First-principles data

Formula & Space group & Functional & Lattice constant a [Å] & expt. \\
\hline
spinel MnCr2S4 & Fd-3m & rVV10 & 10.082 & a = 10.06 Å (spinel) \\